Simulation summary

We ran DFT-r2SCAN on monoclinic B4 Cr3 Nb2 (P21/c) and found that its mean Bader basin volume (Nb) is 11.8 Å³, its mean Bader basin volume (Cr) is 9.1 Å³ and its mean Bader basin volume (B) is 9.6 Å³.